Within r2SCAN with HSE06 band edges, Br on O's site in HfZrO4 [P-1] (an ordered alloy, on the 2i site with 1 Hf + 2 Zr + 1 O neighbours at a mean 2.20 Å, in the growth that favours it most, with chemical potentials relative to the elements of -1.94 eV for Br and -5.3 eV for O) (remark: not checked against measurements) is found to have a formation energy with Fermi level at valence band top (charge +3) of -2.40 eV and a formation energy with Fermi level at valence band top (charge +2) of -1.26 eV.

Interstitial Al in monoclinic As2Se3 [P21/c] (in the growth that favours it most, with chemical potentials relative to the elements of -2.13 eV for Al) was studied in r2SCAN+rVV10 with HSE06 band edges (remark: a lower state may be missing; not checked against measurements), where its formation energy with Fermi level at valence band top (charge 0) equals 2.43 eV and its formation energy with Fermi level at valence band top (charge -1) equals 3.58 eV.

Substitutional W on the Al site in tetragonal ordered Ga0.5Al0.5Sb [P-4m2] (alloy with ordered site occupancies, growth conditions best suited to forming the defect, μ_W − μ_W(elemental) = 0 eV, μ_Al − μ_Al(elemental) = -0.48 eV) was studied in r2SCAN+rVV10 with HSE06 band edges (remark: the defect may not keep this charge in a larger cell; not checked against measurements), where its formation energy with Fermi level at valence band top (charge -2) equals 6.33 eV.

A Li interstitial in monoclinic BiSbTe3 [P2/m] (alloy with ordered site occupancies, growth conditions best suited to forming the defect, μ_Li − μ_Li(elemental) = -1.66 eV) was studied in r2SCAN+rVV10 with HSE06 band edges + a hydrogenic model with r2SCAN's band mass (remark: an unsure finite-size correction; a lower state may be missing; not checked against measurements), where its formation energy with Fermi level at valence band top (charge 0) equals 0.68 eV.

Substitutional Gd on the Ba site in rhombohedral barium titanium oxide (growth conditions chosen to minimise the dopant's formation energy, chemical potentials of -1.69 eV (Gd) and -1.17 eV (Ba) referenced to the elements) was studied in r2SCAN with HSE06 band edges (remark: the guest's 4f shell is frozen; not checked against measurements), where its formation energy with Fermi level at valence band top (charge +1) equals -3.13 eV and its formation energy with Fermi level in mid gap equals -1.15 eV.

Within HSE06, substitutional Ba on the Zr site in monoclinic zirconium oxide (atoms exchanged with reservoirs of the pure elements) (remark: a hybrid suits this metal reservoir poorly; not checked against measurements) is found to have a formation energy with Fermi level at valence band top (charge +2) of 6.75 eV.

Be on Zn's site in MgZnO2 [Pmc21] (an ordered alloy, in the growth that favours it most, with chemical potentials relative to the elements of -2.67 eV for Be and 0 eV for Zn) was studied in r2SCAN with HSE06 band edges + a polaron self-interaction correction (remark: the host itself is unstable; the chemical potentials are unsure; not checked against measurements), where its formation energy with Fermi level at valence band top (charge +1) equals 0.25 eV.

Within r2SCAN with HSE06 band edges, substitutional Rh on the Al site in cubic ordered Ga0.875Al0.125As [F-43m] (alloy with ordered site occupancies, growth conditions best suited to forming the defect, μ_Rh − μ_Rh(elemental) = -1.3 eV, μ_Al − μ_Al(elemental) = -1.03 eV) (remark: the defect may not keep this charge in a larger cell; not checked against measurements) is found to have a formation energy with Fermi level at valence band top (charge -3) of 7.00 eV.

Within r2SCAN+rVV10 with HSE06 band edges, substitutional Si on the S site in triclinic ordered GeSe0.75S0.25 [P-1] (alloy with ordered site occupancies, growth conditions best suited to forming the defect, μ_Si − μ_Si(elemental) = -1.06 eV, μ_S − μ_S(elemental) = -0.6 eV) (remark: the defect may not keep this charge in a larger cell; not checked against measurements) is found to have a formation energy with Fermi level at valence band top (charge +3) of 3.14 eV.

A Ta interstitial in cubic ordered In0.25Al0.75P [P-43m] (alloy with ordered site occupancies, growth conditions best suited to forming the defect, μ_Ta − μ_Ta(elemental) = -1.29 eV) was studied in r2SCAN with HSE06 band edges (remark: a lower state may be missing; an unsure finite-size correction; not checked against measurements), where its formation energy with Fermi level at valence band top (charge +4) equals 2.02 eV and its formation energy with Fermi level at valence band top (charge +3) equals 2.38 eV.

Within HSE06, substitutional Ru on the Sb site in rhombohedral antimony tritelluride [R-3m] (atoms exchanged with reservoirs of the pure elements) (remark: an unsure finite-size correction; a hybrid suits this metal reservoir poorly; not checked against measurements) is found to have a formation energy with Fermi level at valence band top (charge -1) of -0.02 eV.

Within r2SCAN with HSE06 band edges, Ag on Y's site in YAG (Y3Al5O12) [Ia-3d] (in the growth that favours it most, with chemical potentials relative to the elements of 0 eV for Ag and -8.43 eV for Y) (remark: not checked against measurements) is found to have a formation energy with Fermi level at valence band top (charge +2) of 1.26 eV, a formation energy with Fermi level at valence band top (charge +1) of 1.85 eV, a formation energy with Fermi level at valence band top (charge 0) of 2.88 eV, a formation energy with Fermi level at valence band top (charge -1) of 4.75 eV, a formation energy with Fermi level at valence band top (charge -2) of 7.84 eV and a formation energy with Fermi level in mid gap of 1.59 eV.

Substitutional Cu on the Zn site in tetragonal ordered Mg0.5Zn0.5Se [P-4m2] (alloy with ordered site occupancies, growth conditions best suited to forming the defect, μ_Cu − μ_Cu(elemental) = -0.31 eV, μ_Zn − μ_Zn(elemental) = -1.59 eV) was studied in r2SCAN+rVV10 with HSE06 band edges (remark: not checked against measurements), where its formation energy with Fermi level at valence band top (charge +1) equals 0.42 eV, its formation energy with Fermi level at valence band top (charge 0) equals 0.80 eV, its formation energy with Fermi level at valence band top (charge -1) equals 1.93 eV and its formation energy with Fermi level in mid gap equals 0.46 eV.

Within r2SCAN with HSE06 band edges, substitutional Hf on the Mg site in cubic ordered Mg0.25Zn0.75Se [P-43m] (alloy with ordered site occupancies, growth conditions best suited to forming the defect, μ_Hf − μ_Hf(elemental) = -1.25 eV, μ_Mg − μ_Mg(elemental) = -1.24 eV) (remark: not checked against measurements) is found to have a formation energy with Fermi level at valence band top (charge +2) of -1.66 eV and a formation energy with Fermi level in mid gap of 0.98 eV.

Within r2SCAN+rVV10 with HSE06 band edges, substitutional Ti on the Al site in cubic ordered AlSb0.75As0.25 [P-43m] (alloy with ordered site occupancies, growth conditions best suited to forming the defect, μ_Ti − μ_Ti(elemental) = -1.17 eV, μ_Al − μ_Al(elemental) = -0.2 eV) (remark: not checked against measurements) is found to have a formation energy with Fermi level at valence band top (charge +1) of 1.25 eV, a formation energy with Fermi level at valence band top (charge 0) of 1.81 eV, a formation energy with Fermi level at valence band top (charge -1) of 3.03 eV, a formation energy with Fermi level at valence band top (charge -2) of 5.21 eV and a formation energy with Fermi level in mid gap of 1.81 eV.

Substitutional Nb on the Zn site in cubic ZnTe (zinc telluride) [F-43m] (growth conditions chosen to minimise the dopant's formation energy, chemical potentials of -0.22 eV (Nb) and -0.25 eV (Zn) referenced to the elements) was studied in r2SCAN+rVV10 with HSE06 band edges (remark: the defect may not keep this charge in a larger cell; not checked against measurements), where its formation energy with Fermi level at valence band top (charge -2) equals 7.80 eV.